First-principles data

[PBE] SSe3SnTi, two-dimensional structure, uniaxial strain of +2% parallel to the shortest primitive vector: in-plane uniaxial stress (+ tensile, − compressive) = 1.152 N/m